K3SnF7 in Cm was studied in r2SCAN, where its average volume of potassium atoms by Bader partitioning equals 19.9 Å³, its average volume of tin atoms by Bader partitioning equals 9.1 Å³ and its average volume of fluorine atoms by Bader partitioning equals 16.2 Å³. Within r2SCAN, rhombohedral Mg<sub>2</sub>Fe<sub>3</sub>P in No. 166 is found to have an average volume of magnesium atoms by Bader partitioning of 5.6 Å³, an average volume of iron atoms by Bader partitioning of 16.8 Å³ and an average volume of phosphorus atoms by Bader partitioning of 19.8 Å³. trigonal BiScV<sub>2</sub>O<sub>8</sub> in No. 164 was studied in r2SCAN, where its average volume of bismuth atoms by Bader partitioning equals 17.6 Å³, its average volume of scandium atoms by Bader partitioning equals 8.6 Å³, its average volume of vanadium atoms by Bader partitioning equals 7.6 Å³ and its average volume of oxygen atoms by Bader partitioning equals 16.4 Å³. orthorhombic CaBi<sub>2</sub>O<sub>5</sub> in No. 61 was studied in r2SCAN, where its average volume of calcium atoms by Bader partitioning equals 12.3 Å³, its average volume of bismuth atoms by Bader partitioning equals 17.4 Å³ and its average volume of oxygen atoms by Bader partitioning equals 15.1 Å³. Within r2SCAN, Y12Ni6Zn in Im-3 is found to have an average volume of yttrium atoms by Bader partitioning of 20.3 Å³, an average volume of nickel atoms by Bader partitioning of 25.6 Å³ and an average volume of zinc atoms by Bader partitioning of 41.1 Å³. Within r2SCAN, tetragonal YSc<sub>3</sub>Mg<sub>2</sub> in No. 123 is found to have an average volume of yttrium atoms by Bader partitioning of 25.7 Å³, an average volume of scandium atoms by Bader partitioning of 22.4 Å³ and an average volume of magnesium atoms by Bader partitioning of 28.2 Å³. Ag2Ga3 in Fdd2 was studied in r2SCAN, where its average volume of silver atoms by Bader partitioning equals 19.4 Å³ and its average volume of gallium atoms by Bader partitioning equals 17.1 Å³. tetragonal Mg<sub>2</sub>Ni in No. 139 was studied in r2SCAN, where its average volume of magnesium atoms by Bader partitioning equals 7.6 Å³ and its average volume of nickel atoms by Bader partitioning equals 34.3 Å³. Within r2SCAN+rVV10, monoclinic K<sub>3</sub>Bi<sub>2</sub>InS<sub>6</sub> in No. 12 is found to have an average volume of potassium atoms by Bader partitioning of 20.8 Å³, an average volume of bismuth atoms by Bader partitioning of 22.1 Å³, an average volume of indium atoms by Bader partitioning of 15.6 Å³ and an average volume of sulfur atoms by Bader partitioning of 31.2 Å³. hexagonal K<sub>3</sub>Rh<sub>2</sub>Cl<sub>9</sub> in No. 194 was studied in r2SCAN+rVV10, where its average volume of potassium atoms by Bader partitioning equals 21.6 Å³, its average volume of rhodium atoms by Bader partitioning equals 13.1 Å³ and its average volume of chlorine atoms by Bader partitioning equals 28.2 Å³. Ag7Hf6F31 in R-3 was studied in r2SCAN, where its average volume of silver atoms by Bader partitioning equals 18.4 Å³, its average volume of hafnium atoms by Bader partitioning equals 9.1 Å³ and its average volume of fluorine atoms by Bader partitioning equals 11.6 Å³. triclinic tin(IV) dichloride difluoride in No. 2 was studied in r2SCAN+rVV10, where its average volume of tin atoms by Bader partitioning equals 11.5 Å³, its average volume of chlorine atoms by Bader partitioning equals 33.7 Å³ and its average volume of fluorine atoms by Bader partitioning equals 14.9 Å³. Within r2SCAN, monoclinic Rb<sub>4</sub>K<sub>3</sub>F<sub>8</sub> in No. 12 is found to have an average volume of rubidium atoms by Bader partitioning of 25.5 Å³, an average volume of potassium atoms by Bader partitioning of 21.0 Å³ and an average volume of fluorine atoms by Bader partitioning of 18.9 Å³. Within r2SCAN, Mg4RhBi in C2/c is found to have an average volume of magnesium atoms by Bader partitioning of 9.5 Å³, an average volume of rhodium atoms by Bader partitioning of 45.6 Å³ and an average volume of bismuth atoms by Bader partitioning of 63.6 Å³. orthorhombic SrRu<sub>2</sub>GeN in No. 63 was studied in r2SCAN, where its average volume of strontium atoms by Bader partitioning equals 16.3 Å³, its average volume of ruthenium atoms by Bader partitioning equals 18.0 Å³, its average volume of germanium atoms by Bader partitioning equals 16.5 Å³ and its average volume of nitrogen atoms by Bader partitioning equals 12.5 Å³. monoclinic Ba<sub>3</sub>B<sub>6</sub>O<sub>11</sub>F<sub>2</sub> in No. 4 was studied in r2SCAN, where its average volume of barium atoms by Bader partitioning equals 24.0 Å³, its average volume of boron atoms by Bader partitioning equals 1.3 Å³, its average volume of oxygen atoms by Bader partitioning equals 13.7 Å³ and its average volume of fluorine atoms by Bader partitioning equals 17.6 Å³. Within r2SCAN, orthorhombic VPdSi in No. 62 is found to have an average volume of vanadium atoms by Bader partitioning of 11.0 Å³, an average volume of palladium atoms by Bader partitioning of 17.8 Å³ and an average volume of silicon atoms by Bader partitioning of 13.9 Å³. Within r2SCAN, Zr3Pd2Zn9 in Immm is found to have an average volume of zirconium atoms by Bader partitioning of 15.7 Å³, an average volume of palladium atoms by Bader partitioning of 18.9 Å³ and an average volume of zinc atoms by Bader partitioning of 15.3 Å³. Within r2SCAN, orthorhombic La<sub>3</sub>CO<sub>2</sub> in No. 71 is found to have an average volume of lanthanum atoms by Bader partitioning of 20.8 Å³, an average volume of carbon atoms by Bader partitioning of 18.9 Å³ and an average volume of oxygen atoms by Bader partitioning of 14.5 Å³. orthorhombic K<sub>2</sub>Be<sub>3</sub>SiAs<sub>4</sub> in No. 21 was studied in r2SCAN, where its average volume of potassium atoms by Bader partitioning equals 21.0 Å³, its average volume of beryllium atoms by Bader partitioning equals 2.7 Å³, its average volume of silicon atoms by Bader partitioning equals 12.1 Å³ and its average volume of arsenic atoms by Bader partitioning equals 35.5 Å³. Within r2SCAN, orthorhombic Ti<sub>2</sub>Nb<sub>4</sub>Ge<sub>5</sub> in No. 72 is found to have an average volume of titanium atoms by Bader partitioning of 10.5 Å³, an average volume of niobium atoms by Bader partitioning of 15.6 Å³ and an average volume of germanium atoms by Bader partitioning of 18.9 Å³. monoclinic KNaMoS<sub>4</sub> in No. 11 was studied in r2SCAN+rVV10, where its average volume of potassium atoms by Bader partitioning equals 21.2 Å³, its average volume of sodium atoms by Bader partitioning equals 9.7 Å³, its average volume of molybdenum atoms by Bader partitioning equals 14.2 Å³ and its average volume of sulfur atoms by Bader partitioning equals 34.3 Å³. Within r2SCAN, Pa3UN7 in Cmcm is found to have an average volume of protactinium atoms by Bader partitioning of 16.3 Å³, an average volume of uranium atoms by Bader partitioning of 15.4 Å³ and an average volume of nitrogen atoms by Bader partitioning of 13.1 Å³. Ca6Pd2Ag in Immm was studied in r2SCAN, where its average volume of calcium atoms by Bader partitioning equals 20.0 Å³, its average volume of palladium atoms by Bader partitioning equals 44.5 Å³ and its average volume of silver atoms by Bader partitioning equals 53.5 Å³. Ge5Si11 in P1 was studied in r2SCAN, where its average volume of germanium atoms by Bader partitioning equals 22.9 Å³ and its average volume of silicon atoms by Bader partitioning equals 20.0 Å³. Within r2SCAN+rVV10, CdC12N2H10Br2 in P-1 is found to have an average volume of nitrogen atoms by Bader partitioning of 13.8 Å³, an average volume of hydrogen atoms by Bader partitioning of 6.0 Å³, an average volume of cadmium atoms by Bader partitioning of 16.3 Å³, an average volume of carbon atoms by Bader partitioning of 10.6 Å³ and an average volume of bromine atoms by Bader partitioning of 35.7 Å³. Within r2SCAN+U, triclinic Sr<sub>2</sub>TiTaO<sub>6</sub> in No. 2 is found to have an average volume of strontium atoms by Bader partitioning of 15.9 Å³, an average volume of titanium atoms by Bader partitioning of 7.8 Å³, an average volume of tantalum atoms by Bader partitioning of 8.8 Å³ and an average volume of oxygen atoms by Bader partitioning of 13.1 Å³. trigonal K<sub>6</sub>Mn<sub>3</sub>Br<sub>14</sub> in No. 143 was studied in r2SCAN+U+rVV10, where its average volume of potassium atoms by Bader partitioning equals 21.6 Å³, its average volume of manganese atoms by Bader partitioning equals 13.2 Å³ and its average volume of bromine atoms by Bader partitioning equals 41.4 Å³. Within r2SCAN+rVV10, monoclinic TlRuO<sub>4</sub>Cl in No. 12 is found to have an average volume of thallium atoms by Bader partitioning of 19.6 Å³, an average volume of ruthenium atoms by Bader partitioning of 13.0 Å³, an average volume of chlorine atoms by Bader partitioning of 31.2 Å³ and an average volume of oxygen atoms by Bader partitioning of 16.5 Å³. Within r2SCAN, monoclinic Ca<sub>8</sub>Pt<sub>2</sub>Sb in No. 12 is found to have an average volume of calcium atoms by Bader partitioning of 18.7 Å³, an average volume of platinum atoms by Bader partitioning of 60.9 Å³ and an average volume of antimony atoms by Bader partitioning of 64.5 Å³. Within r2SCAN, tetragonal calcium lanthanum sulphide in No. 122 is found to have an average volume of calcium atoms by Bader partitioning of 13.5 Å³, an average volume of lanthanum atoms by Bader partitioning of 20.3 Å³ and an average volume of sulfur atoms by Bader partitioning of 27.7 Å³. hexagonal WRu<sub>3</sub> in No. 187 was studied in r2SCAN, where its average volume of tungsten atoms by Bader partitioning equals 14.0 Å³ and its average volume of ruthenium atoms by Bader partitioning equals 14.2 Å³.